- Hf4SeS3Te4 [Cm]: rev-vdW-DF2 energy of mixing from HfSTe and HfSeTe in the P2/m structure 1.259 meV/atom